First-principles data

α-cristobalite SiO2(101) with 4.9 single silanols per nm², band of the O-H stretch of OH bonded to Hf (the highest in wavenumber of 3 such; one mode per cell) at the reacting site before the step Hf-O-H* + AlMe3 → Hf-O-AlMe2* + CH4 (earlier: HfCl4 binds at O-H and loses Cl as HCl, then H2O replaces the grafted group's Cl with OH, releasing HCl (three times)), 1.6 nm² cell | PBEsol | mean length of the stretching bonds: 0.964 Å